Calculated properties

Formula; Symmetry; Case; lab value; Functional; Remark; Result
hexagonal diamond Sn; P63/mmc; -; Sn (I41/amd): bulk modulus 58.2 GPa (cast); GGA-PBE; -; bulk elastic modulus 36 GPa
SnPtS4; C2/m, no. 12; -; -; PBE+D3(BJ); -; V/N 20.4 Å3/atom
ScIn2GaO6; R3, no. 146; -; -; GGA-PBEsol; -; electron effective mass 0.27 mₑ
ZrSSe; P2/m, no. 10; -; -; PET-MAD-S 1.6+D3(BJ) (machine-learned potential); -; bulk elastic modulus 35 GPa
Ga3AsSb2; Imm2; -2.4% uniaxial strain along [100], other dimensions held; -; TPSS; -; computed band gap 0.00 eV
Li2CuTeS3I; Cm, no. 8; (010) biaxial strain, ε∥ = +2%, ε⊥ = 0; -; GGA-PBE; -; "mean nearest-neighbour (NN) spacing 2.435 Å; shortest Li nearest-neighbour distance 2.544 Å"
Li2HCl; R-3m; -; -; GGA-PBEsol; -; V/N 12.7 Å3/atom
CuBr; -; free-standing 2D crystal, with the lattice vectors of CuI; -; HSE; -; valence band maximum below the vacuum level 6.38 eV
NiZn3; Pm-3m, no. 221; -; -; PET-OMat-S (machine-learned potential); -; "polycrystalline longitudinal elastic wave velocity vl 4.402 km/s; polycrystalline shear wave velocity 2.049 km/s; Debye characteristic temperature from elastic data 291.1 K"
BiSbS3; -; free-standing 2D crystal, ε_biax = +0.8% in plane; -; WC; -; computed smallest valence-to-conduction band gap at the same k-point 1.171 eV
AuTe2I; Pmma; -; -; SCAN; -; computed band gap 0.00 eV
CdZn4Se5; R3m; -0.5% biaxial strain in the (0001) plane; -; WC; -; hole effective mass (harmonic mean over directions) 0.311 mₑ
Ag2TiWS6; R3, no. 146; -; -; rev-vdW-DF2; -; electron effective mass 0.60 mₑ
NiSi; Pmmn, no. 59; -; -; PW91; -; "mean density of states in a window of roughly ±0.2 eV centred on EF 0.290 states/eV per atom; average Fermi velocity 5.773 10⁵ m/s"
ScGe2SbTe5; P3m1, no. 156; (0001) biaxial strain, ε∥ = +3%, ε⊥ = 0; -; DFT-LDA; -; computed band gap 0.40 eV
TiTaAlC; P63mc; -; -; PET-MAD-S 1.6 (machine-learned potential); -; V/N 13.9 Å3/atom
CaNb2O6; P42/mnm, no. 136; under biaxial strain of -3.6% in the (001) plane; -; PW91; -; hole effective mass (harmonic mean over directions) 2.322 mₑ
In2Ga2AlSb5; R3m; -0.75% biaxial strain in the (0001) plane; -; rev-vdW-DF2; -; computed band gap 0.00 eV
α-Na2MoO4; -; [001] axis strained uniaxially by +0.5%; -; LAK; doubtful; electron effective mass 4.78 mₑ
ordered Sn0.5Ge2Si0.5N4; Pm, no. 6; -; -; GGA-PBEsol; -; "shortest Ge nearest-neighbour distance 1.802 Å; d_max from Ge to its first coordination shell 1.891 Å"
FeTeSe; Pmn21, no. 31; -; -; PET-OMat-S (machine-learned potential); -; formation energy -0.25 eV atom⁻¹
Zr3Ta3In4; Amm2; -; -; vdW-DF-cx; doubtful: it includes the strain energy of another functional's geometry; formation energy 0.15 eV atom⁻¹
Li2Cd2NSb; R3m, no. 160; -; -; PET-OMat-S (machine-learned potential); -; V/N 19.1 Å3/atom
Pd8In2Se; P4/mmm, no. 123; -; -; PET-OMat-S (machine-learned potential); -; formation energy -0.40 eV atom⁻¹
ordered MoSeTe0.25S0.75; Cm, no. 8; -; -; GFN1-xTB (tight binding); doubtful; hole effective mass (harmonic mean over directions) 1.914 mₑ
ordered Mg0.5Zn0.5Se; P-4m2, no. 115; -; -; HSE06@PBE; -; computed band gap 2.82 eV
CSi3; Fmm2, no. 42; -; -; PET-OMat-S (machine-learned potential); -; V/N 15.6 Å3/atom
PtCoTe2; R-3m; -; -; GGA-PBE; doubtful; formation energy 0.09 eV atom⁻¹
Hf3SiO8; C2/m, no. 12; -; -; PET-OMAD-S (machine-learned potential); -; V/N 11.1 Å3/atom
ordered Sn1.5Ge1.5N4; P-6, no. 174; [1-100] axis strained uniaxially by +2%; -; PET-OMAD-S+D3(BJ) (machine-learned potential); -; V/N 13.8 Å3/atom
SbBN2; P3m1, no. 156; -; -; rev-vdW-DF2; -; mean density of states in a window of roughly ±0.4 eV centred on EF 0.201 states/eV per atom
ordered GeS0.5Se0.5; R-3m, no. 166; -; -; DFT-LDA; -; lowest optical phonon frequency at Γ (imaginary shown as negative) -69.53 1/cm